r2SCAN meta-GGA predicts that C on Al's site next to C on O's site in α-Al2O3 (space group R-3c) (charge -3) (remark: such values missed their lab check, which had only other elements) has an initial-state Al 2p binding-energy shift from the perfect crystal (one atom 2.4 Å from the defect's centre) of -1.53 eV, an initial-state Al 2p binding-energy shift from the perfect crystal (one atom 2.5 Å from the defect's centre) of -1.07 eV, an initial-state Al 2p binding-energy shift from the perfect crystal (one atom 2.6 Å from the defect's centre) of -0.87 eV, an initial-state Al 2p binding-energy shift from the perfect crystal (one atom 2.8 Å from the defect's centre) of -0.76 eV, an initial-state Al 2p binding-energy shift from the perfect crystal (one atom 3.0 Å from the defect's centre) of -1.40 eV and an initial-state Al 2p binding-energy shift from the perfect crystal (one atom 3.3 Å from the defect's centre) of -1.74 eV.